First-principles data

Cu2Ti5O11 (space group P-1) by DFT-r2SCAN => bulk modulus 72 GPa
Mo13As2 (space group I4/mmm) by DFT-r2SCAN => shear modulus 108 GPa, Young's modulus 268 GPa